Formula & Space group & Case & Theory & Energy of substitution [eV] \\
\hline
Cd3HgSe2Te2 & Amm2 & Sb substituting for Te, 1 in 8 & PET-OMat-S (machine-learned potential) & 1.26 \\
WMoSi3C5 & R3m & Ge substituting for C (next to 1 Mo and 3 Si), 1 in 20 & PET-OMat-S (machine-learned potential) & 2.48 \\